Computed values

HSE06+BSE predicts that hexagonal La$_{2}$O$_{3}$ ([1$\bar{1}$00] axis strained by +2%, remaining dimensions unchanged) (remark: doubtful) has an exciton binding energy (lowest direct state) of 0.505 eV and a n(589 nm) with excitonic effects of 2.206. As measured, unstrained La2O3 (P-3m1) has a refractive index of 2.03 (at 589 nm).
HSE06+BSE gives CaTlSbBr$_{2}$F$_{4}$ in C2, No. 5 an exciton binding energy (lowest direct state) of 0.979 eV, an E$_{X}$ (lowest bright state) of 2.989 eV and a n(589 nm) with excitonic effects of 2.275.